Computed values

Mo6RuCu [Pm-3] by BLYP (remark: doubtful: it includes the strain energy of another functional's geometry) -> formation enthalpy 0.16 eV per atom
Cd2MgSe3 [No. 164], keeping the MgCd2S3 lattice by r²SCAN -> average nearest-neighbor distance 2.674 Å, mean distance between the selenium site and the 6 closest atoms 2.691 Å
La2MgZnN [P4/mmm] by r²SCAN -> near-Fermi-level density of states (DOS, window half-width ≈ 0.2 eV) 0.677 states/eV per atom
AuIr4Lu [No. 216] by r²SCAN -> D_calc 18.78 g/cm³, average nearest-neighbor distance 2.760 Å, unit-cell edge length a 7.389 Å, mean distance between the iridium site and the 6 closest atoms 2.612 Å
NbS2 [No. 12] by rVV10 -> volume per atom 19.9 Å3/atom
thortveitite-type Ge2In2O7 [No. 12] by HSE -> theoretical energy gap 3.89 eV; vs observed: band gap = 4.43 eV
BeTe2Zn [No. 160] by r²SCAN -> unit-cell edge length a 4.166 Å, c-axis length 20.45 Å, D_calc 5.341 g/cm³, average nearest-neighbor distance 2.502 Å, shortest bond length from Te to its first coordination sphere 2.444 Å, maximum distance from Te to its first-shell neighbors 2.634 Å
Se2TbTl [No. 166] by HISS -> magnetization M 1.50 μB per atom
Hg3MgTe5Zn [No. 160], +2.4% [11-20] uniaxial strain by r²SCAN -> volume per atom 34.0 Å3/atom
Mg3ZnO4 [P3m1], -1% uniaxial strain along [0001] by r²SCAN -> unit-cell edge length a 3.248 Å, c-axis length 10.30 Å, D_calc 3.567 g/cm³, average nearest-neighbor distance 1.967 Å, shortest bond length from O to its first coordination sphere 1.960 Å, maximum distance from O to its first-shell neighbors 1.983 Å
Fe3Si [Fm-3m], -2.4% uniaxial strain along [001] by HSE -> lowest optical-branch frequency at the BZ center (negative for an imaginary mode) 41.24 cm⁻¹
MoN4Ti3 [No. 187] by HISS+SOC -> theoretical energy gap 0.00 eV
MoSe2TaTe2 [No. 156], ε_biax = -1.6% in the (0001) plane by BEEF-vdW -> volume per atom 24.6 Å3/atom
Hf2Se3Te3Ti [No. 156] by rVV10 -> near-Fermi-level density of states (DOS, window half-width ≈ 0.2 eV) 0.302 states/eV per atom, arithmetic mean of the Voigt and Reuss shear moduli 20.29 GPa, Young's modulus (Voigt–Reuss–Hill average) 50.25 GPa, elastic constant C11 87.43 GPa, elastic constant C12 19.30 GPa, elastic constant C13 12.83 GPa
HgLa2Pt2 [No. 71], keeping the La2Pt2Zn lattice by MS-B86bl -> near-Fermi-level density of states (DOS, window half-width ≈ 0.2 eV) 0.653 states/eV per atom
C2Hf3Si2V [No. 156] by PET-OMat-S (machine-learned potential) (remark: without LO-TO splitting) -> highest-frequency Γ mode without LO–TO splitting 606 cm⁻¹
Y3Sc2AlN6 [Cmmm] by GGA-PBEsol -> theoretical minimum direct energy gap 0.236 eV
B4GaTi3 [No. 47] by PET-OMAD-S (machine-learned potential) (remark: without LO-TO splitting) -> highest-frequency Γ mode without LO–TO splitting 884 cm⁻¹
wurtzite AlN by r2SCANh -> theoretical energy gap 5.71 eV; vs observed: band gap = 6.2 eV (wurtzite, 300 K, direct)
AlCoIrNb [No. 216] by HSE -> bulk modulus B 223 GPa
Na2SrAsF [P4/mmm] by HSE -> D_calc 3.561 g/cm³, average nearest-neighbor distance 2.527 Å, unit-cell edge length a 4.576 Å, c-axis length 5.067 Å, mean distance between the arsenic site and the 12 closest atoms 3.354 Å
F2La2SeTe [No. 38] by PET-MAD-S 1.6 (machine-learned potential) -> max. Γ phonon freq. (computed cell) 295.1 cm⁻¹
Al3In4N7 [No. 160] by GGA-PBEsol -> theoretical energy gap 0.40 eV
Al2BGa4P7 [No. 160] by r²SCAN -> lowest optical-branch frequency at the BZ center (negative for an imaginary mode) 51.39 cm⁻¹, isotropic average of the lattice thermal conductivity tensor at room temperature 15.57 W/m·K, phonon thermal conductivity perpendicular to the c-axis at room temperature 16.73 W/m·K, κ_l,avg (300 K, no isotope scattering) 15.81 W/m·K